Computed values

crystal	symmetry	case	method	E_strained − E_unstrained [meV atom⁻¹]	uniaxial stress (+ tensile, − compressive) [GPa]
Hg3SeTe2	I-4m2	-1.5% strain applied along the [100] axis	Stillinger-Weber (force field)	0.973	-0.648